Calculated properties

Compound, Space group, Method, Result
Ba2Ca2MgSi2N6, "C2/c, No. 15", r²SCAN, volume per atom 15.3 Å^3/atom
Mo8N5 (molybdenum nitride), "P-4m2, No. 115", r²SCAN, density 9.30 g/cm^3; energy above the convex hull of competing phases 111 meV/atom; cohesive energy per atom 5.62 eV/atom; DOS at the Fermi level 0.53 per eV per atom
V2O5·3H2O, "C2, No. 5", r2SCAN+rVV10, compression modulus 35 GPa
TlSr2MoReTcO12, "C2/c, No. 15", HSE, theoretical direct gap E_g^dir 1.98 eV
BiSbO4, Pnna, r²SCAN, compression modulus 125 GPa
NaBa8Sr6Gd(O2)16, "P1, No. 1", r²SCAN, compression modulus 72 GPa
GdY7Si8O28, "P1, No. 1", r²SCAN, formation energy per atom -3.49 eV/atom
La5Ta2O12 (lanthanum tantalum oxide), "C2/m, No. 12", PBE0, theoretical bandgap 2.46 eV